Calculated properties

compound, space group, case, functional, result
cubic HfCoPt6, No. 225, -, DFT (r2SCAN), bulk elastic modulus 243 GPa
triclinic MgFe5V6O24, No. 2, transition: Curie, r2SCAN+U fit to orders, Curie-Weiss temperature from energy mapping -89 K